{"formula": "GaAl3AsSb3", "sg": "R3m", "case": "uniaxially strained by +3% along [1-100]", "xc": "r²SCAN", "average lateral strain [%]": -0.672}